First-principles data

1. MgNiRh (Imma, #74): DFT-r2SCAN CIELAB lightness L* 84, redness (a*) 2, CIE 1976 b* coordinate 3, CIELAB chroma 4
2. BaCu2(TeO3)2Cl2 (P21, #4): DFT-r2SCAN effective mass of holes in the b direction 6.3 m_0, hole effective mass at 8° from the a* axis 8.8 m_0, hole eff. mass (8° from c) 32 m_0